r²SCAN predicts that LaAuSb2 [P4/nmm] has a second-order elastic constant C11 of 117 GPa, a second-order elastic constant C12 of 46.8 GPa, a second-order elastic constant C13 of 49.7 GPa and a second-order elastic constant C33 of 92.6 GPa. LAK predicts that body-centered cubic lithium metal (remark: from a calculation that gave no moduli) has a second-order elastic constant C11 of 12.9 GPa, a second-order elastic constant C12 of 12.1 GPa, a second-order elastic constant C13 of 12.1 GPa and a second-order elastic constant C33 of 12.9 GPa. In the lab, it shows a C11 of 13.5 GPa (bcc, 298 K) and a C12 of 11.44 GPa (bcc, single crystal, 298 K). optB88-vdW gives Cs [Im-3m] (remark: from a calculation that gave no moduli) a second-order elastic constant C11 of 2.5 GPa, a second-order elastic constant C12 of 2.2 GPa, a second-order elastic constant C13 of 2.2 GPa and a second-order elastic constant C33 of 2.5 GPa. When Cs (Im-3m) is measured, the C11 is 2.45 GPa (0 K) and the C12 is 2.16 GPa (bcc, C' extrapolated to 4.2 K from 63-78 K data).